Computed values

Compound  Symmetry  Theory  Remark  Result
Mg3MoN4  C2/m  r2SCAN  -  constant-volume specific heat capacity at 298 K 0.631 J g⁻¹ K⁻¹
Sr4Mg6F19  I23  r2SCAN  without LO-TO splitting  ω_max(Γ) 513 cm-1
SrCa4O5  C2/m  r2SCAN  -  single-axis rms displacement u_rms (Sr, 298 K) 0.069 Å; single-axis rms displacement u_rms (Ca, 298 K) 0.073 Å; single-axis rms displacement u_rms (O, 298 K) 0.080 Å
Ba4Ga6O12S  I-43m  r2SCAN  -  Froehlich coupling parameter of the electron polaron 3.31; electron polaron binding energy 120 meV; electron polaron effective mass 0.85 mₑ; effective longitudinal optical phonon frequency 35 meV